Simulation summary

With DFT-PBEsol, we obtain for a neutral Rb vacancy in Rb2KTaO8 (I-42m) (24-atom cell, from the pure elements) a formation enthalpy of 3.98 eV. Calculations on a neutral Ta-on-Nb antisite defect (Ta_{Nb}) in CNNbTa (R3m, No. 160) (28-atom cell, from the pure elements) with SevenNet-0 (machine-learned potential) yield a formation enthalpy of -0.19 eV. Calculations on a neutral missing Sb atom (v_{Sb}) in paraelectric ISSb (24-atom cell, from the pure elements) with PET-OMat-S+D3(BJ) (machine-learned potential) yield a formation enthalpy of 2.27 eV. Calculations on a neutral missing Ag atom (v_{Ag}) (10-fold site) in Ag3I2Na3O2 (P-4m2, No. 115) (30-atom cell, from the pure elements) with DFT-PBE (remark: doubtful: it includes the strain energy of another functional's geometry) yield a formation enthalpy of 0.69 eV. With MACE-MPA-0 (machine-learned potential), we obtain for a neutral Se-on-S antisite defect (Se_{S}) in SSe2Y2 (P-6m2, No. 187) (under -1% of biaxial strain in the (0001) plane (on the ordered crystal's own axes), 35-atom cell, from the pure elements) a formation enthalpy of 0.93 eV. Calculations on a neutral As-on-Al antisite (site 2 of 2) in GaAl2As3 (P3m1) (24-atom cell, from the pure elements) with PBEsol+D3 (remark: doubtful: it includes the strain energy of another functional's geometry) yield a formation enthalpy of 2.18 eV. With PBE+D3(BJ), we obtain for a neutral Hf vacancy in HfZrS2Te2 (P3m1) (24-atom cell, from the pure elements) a formation enthalpy of 4.74 eV. Calculations on a neutral In vacancy (site 1 of 4) in In2GaN3 (P3m1) (36-atom cell, from the pure elements) with PET-OMat-S (machine-learned potential) yield a formation enthalpy of 5.72 eV. Calculations on a neutral Cu self-interstitial (Cu_{i}) in CaCu5-type Cu5La (36-atom cell, La-rich) with DFT-r2SCAN yield a formation enthalpy of 1.71 eV. With DFT-PBEsol, we obtain for a neutral Ni-on-Co antisite defect (Ni_{Co}) in Al2CoNi (P21, No. 4) (32-atom cell, from the pure elements) a formation enthalpy of -0.41 eV. With r2SCAN+D3(BJ), we obtain for a neutral O interstitial in HfTiSe4 (P-3m1) (24-atom cell, from the pure elements) a formation enthalpy of -1.72 eV. With PET-MAD-S 1.6 (machine-learned potential), we obtain for a neutral Ga-on-In antisite defect (Ga_{In}) (site 1 of 2) in AlGaIn2N4 (I-4, No. 82) (32-atom cell, from the pure elements) a formation enthalpy of -0.79 eV. Calculations on a neutral Te vacancy (site 2 of 2) in Zn4SeTe3 (Amm2) (32-atom cell, from the pure elements) with PW91 (remark: doubtful: it includes the strain energy of another functional's geometry) yield a formation enthalpy of 2.72 eV. With DFT-r2SCAN, we obtain for a neutral Cd vacancy (site 2 of 5) in Cd5STe4 (Cm) (30-atom cell, from the pure elements) a formation enthalpy of 3.18 eV. With WC, we obtain for a neutral missing Bi atom (v_{Bi}) (site 1 of 2) in Bi2O6PbZr (R3, No. 146) (30-atom cell, from the pure elements) (remark: doubtful: it includes the strain energy of another functional's geometry) a formation enthalpy of 3.66 eV. Calculations on a neutral Co-on-Al antisite defect (Co_{Al}) in AlCo4Ti (F-43m, No. 216) (24-atom cell, from the pure elements) with optB86b-vdW (remark: doubtful: it includes the strain energy of another functional's geometry) yield a formation enthalpy of 1.34 eV. Calculations on a neutral missing O atom (v_{O}) (site 5 of 6) in AlGa3O6 (Cm, No. 8) (30-atom cell, from the pure elements) with vdW-DF-cx (remark: doubtful: it includes the strain energy of another functional's geometry) yield a formation enthalpy of 4.98 eV. With DFT-PBEsol, we obtain for the neutral Cu interstitial (Cu_{i}) in hexagonal Ce2O3 (30-atom cell, Ce-rich) a formation enthalpy of 3.66 eV. Calculations on a neutral Hf-on-Co antisite in Hf2CoCu (P4/mmm) (32-atom cell, from the pure elements) with DFT-PBEsol yield a formation enthalpy of 2.23 eV. Calculations on a neutral missing S atom (v_{S}) (site 1 of 2) in Pb5S3Se2 (C2/m, No. 12) (30-atom cell, from the pure elements) with DFT-PBEsol yield a formation enthalpy of 2.07 eV. Calculations on a neutral Sn-on-Zr antisite defect (Sn_{Zr}) in S4SnZr (Pc, No. 7) (24-atom cell, from the pure elements) with DFT-r2SCAN yield a formation enthalpy of 4.76 eV. Calculations on a neutral missing In atom (v_{In}) (next to 4 Sb) in AsIn3Sb2 (I-4m2, No. 119) (30-atom cell, from the pure elements) with SevenNet-l3i5 (machine-learned potential) yield a formation enthalpy of 0.89 eV. With rev-vdW-DF2, we obtain for a neutral H interstitial in trigonal Se (P3121) (under +3% of biaxial strain in the (0001) plane, 27-atom cell, from the pure elements) a formation enthalpy of 0.90 eV. With MACE-MPA-0 (machine-learned potential), we obtain for a neutral Ta-on-As antisite defect (Ta_{As}) in AsSiTa (P4/nmm, No. 129) (24-atom cell, from the pure elements) a formation enthalpy of 2.91 eV. Calculations on a neutral Al-on-As antisite defect (Al_{As}) (site 2 of 3) in Al2AsSb (P3m1, No. 156) (48-atom cell, from the pure elements) with r2SCAN+D4 (remark: doubtful: it includes the strain energy of another functional's geometry) yield a formation enthalpy of 3.45 eV. With MACE-MPA-0 (machine-learned potential), we obtain for a neutral missing Al atom (v_{Al}) in AlGa2InSb4 (Pmm2, No. 25) (32-atom cell, from the pure elements) a formation enthalpy of 1.40 eV. Calculations on a neutral missing N atom (v_{N}) (next to 3 Mo and 3 Nb) in MoN4Nb2Ti (P-6m2, No. 187) (32-atom cell, from the pure elements) with DFT-PBE yield a formation enthalpy of 2.53 eV. With PBE+D3, we obtain for a neutral missing Zn atom (v_{Zn}) in MgO2Zn (P3m1, No. 156) (36-atom cell, from the pure elements) (remark: doubtful: it includes the strain energy of another functional's geometry) a formation enthalpy of 6.18 eV. Calculations on a neutral missing Hg atom (v_{Hg}) (site 1 of 3) in CdHg3Te6Zn2 (P3m1, No. 156) (36-atom cell, from the pure elements) with DFT-PBEsol yield a formation enthalpy of 1.38 eV. Calculations on a neutral missing O atom (v_{O}) (next to 1 W) in MoO6W (P4cc, No. 103) (32-atom cell, from the pure elements) with PW91 (remark: doubtful: it includes the strain energy of another functional's geometry) yield a formation enthalpy of 2.75 eV. With DFT-PBEsol, we obtain for a neutral missing S atom (v_{S}) in Bi2O2S (Fmmm, No. 69) (25-atom cell, from the pure elements) a formation enthalpy of 2.73 eV. With PET-OMat-S (machine-learned potential), we obtain for a neutral Cd vacancy in CdZnSe2 (P-4m2) (32-atom cell, from the pure elements) a formation enthalpy of 3.02 eV.